1. Pd2CuAl (No. 123), fixed Pd2CuIn cell: r2SCAN mean nearest-neighbour (NN) spacing 2.746 Å, mean distance between the aluminum site and the 12 closest atoms 2.788 Å
2. ordered Hg0.5Mg0.5Se (No. 36), fixed CdMgSe2 cell: PBEsol mean nearest-neighbour (NN) spacing 2.548 Å, mean distance between the mercury site and the 5 closest atoms 2.908 Å
3. ZrCr6Ge6 (No. 191), under uniaxial strain of -2.25% in the [0001] direction, other dimensions fixed: r2SCAN mean nearest-neighbour (NN) spacing 2.502 Å, minimum first-shell coordination distance d_min of Zr 2.773 Å, longest Zr–X distance (X = first-shell neighbor) 3.208 Å
4. P2-type sodium cobalt oxide, shear strain of +1.5% between the [1-100] and [0001] directions: HSE06 mean nearest-neighbour (NN) spacing 2.018 Å, minimum first-shell coordination distance d_min of Co 1.922 Å, longest Co–X distance (X = first-shell neighbor) 1.927 Å